Computed values

[RPBE on rescaled r²SCAN geometries] Ti5Si3 (P6_3/mcm, hexagonal), Br at an interstitial site (Br_i), Br2 partial pressure of 1 bar, provided no compound precipitates (remark: not checked against measurements): log₁₀ solubility of Br (Br/host atomic ratio) at 100 °C = -10.7, log₁₀ solubility of Br (Br/host atomic ratio) at 400 °C = -8.6, log₁₀ solubility of Br (Br/host atomic ratio) at 800 °C = -7.5
[r²SCAN] CoSi (P2_13, cubic), Br at an interstitial site (Br_i), p(HBr) = p(H2) = 1 bar, assuming no compound formation (remark: not checked against measurements; the small cell strains the interstitial, raising its energy): log₁₀ solubility of Br (Br/host atomic ratio) at 100 °C = -163.2, log₁₀ solubility of Br (Br/host atomic ratio) at 400 °C = -92.8, log₁₀ solubility of Br (Br/host atomic ratio) at 800 °C = -60.1